First-principles data

Crystal & Symmetry & Theory & Result \\
\hline
rhombohedral In$_4$Al$_3$P$_7$ & R3m & r2SCAN+D3(BJ)-ATM+SOC & volume 23.2 Å³ per atom \\
hexagonal Ti3AgN & P63/mmc & r²SCAN & formation energy -0.76 eV per atom \\